First-principles data

Bi3SbTe6 (Cm), 2D slab, 2-layer slab by rVV10 (remark: doubtful) → valence band maximum below the vacuum level 4.99 eV
TlBiSeTe (R3m), (11-20) surface, 8.7 Å film by GGA-PBE → valence band maximum below the vacuum level 4.56 eV
bronze-phase TiO2, (100) slab, film 11.8 angstroms in thickness by LDA → valence band maximum below the vacuum level 7.84 eV; vs experimental value: TiO2 (anatase, I41/amd): ionisation energy 7.3 eV (valence band maximum relative to vacuum)
zinc blende SnC (F-43m), (110) slab, H-capped slab of thickness 5.3 Å by HSE06+D3(BJ) → valence band maximum below the vacuum level 5.20 eV
CdHgSeTe (R3m), (11-20) surface, 8.9 Å film by GGA-PBEsol → valence band maximum below the vacuum level 5.27 eV
MgGeO3 ilmenite, (11-20) slab, film 7.4 angstroms in thickness by LDA → valence band maximum below the vacuum level 7.34 eV
ordered Ga0.8Al0.2N (I-4), (100) slab, film 10.6 angstroms in thickness by GGA-PBEsol → valence band maximum below the vacuum level 5.81 eV
alpha-quartz GeO2 (P3221), (0001) surface, 9.5 Å film by r²SCAN → valence band maximum below the vacuum level 8.69 eV